First-principles data

| Formula | Space group | Case | Method | Remark | Substitutional energy [eV] |
|---|---|---|---|---|---|
| Pb3O4 | Pbam | Pt substituting for Pb (site 2 of 2), 1 in 12 | rev-vdW-DF2 | - | 2.66 |
| mitrofanovite Pt₃Te₄ | - | Pt-site Mo (Mo_Pt) (next to 3 Pt and 3 Te), 1 in 12 | hybrid DFT (HSE06) | doubtful: it includes the strain energy of another functional's geometry | 1.84 |
| TaNb₂Mo₅ | I4/mmm, tetragonal | Nb-site Hf (Hf_Nb), 1 in 8 | hybrid DFT (HSE06) | - | 0.56 |
| tetragonal zircon bismuth vanadate | I4₁/amd, tetragonal | Bi-site Hf (Hf_Bi), 1 in 6 | DFT (PBEsol) | - | -4.52 |